Tl3AuTi4 (No. 123) | SevenNet-l3i5 (machine-learned potential) (remark: doubtful: it relaxed to a cell whose proportions differ from the given one's by over 8%) | formation energy from the elements: -0.02 eV atom⁻¹
Ag5ZrLu4 (No. 123), sheared by +3.6% between the [001] and [110] axes | SevenNet-0 (machine-learned potential) | strain energy Es: 2.096 meV/atom | shear stress: 0.831 GPa